harmonic transition-state theory on r2SCAN+rVV10//rev-vdW-DF2 predicts that the reaction HCl* → Cl* + H* on Si-terminated NbSi₂(101̄2) precovered with 9.1 Cl per nm² (simulation cell of 1.53 nm² in the surface plane) (remark: the same calculation in rev-vdW-DF2 missed its lab check on clean surfaces' barriers; the surface itself rearranges; the layer rearranges into a lower form than its reference; the layer has a lower arrangement that the search missed; counts from the reactant's rearranged layer; the search may have missed a lower arrangement of the layer; may include a further rebuilding of the surface) has a 200 °C forward rate constant, log10(k/s⁻¹) of 2.1, a 300 °C forward rate constant, log10(k/s⁻¹) of 3.6 and a 400 °C forward rate constant, log10(k/s⁻¹) of 4.7.